DFT results

InBiS2 (P3m1) (on the lattice of AgBiS2) was studied in LDA, where its density of states within about 0.2 eV of the Fermi level equals 0.697 states/eV per atom and its mean Fermi velocity equals 2.986 10⁵ m/s.
Within rev-vdW-DF2, cubic arsenic trioxide (remark: doubtful) is found to have a hole mass (harmonic mean over directions) of 4.123 m_e.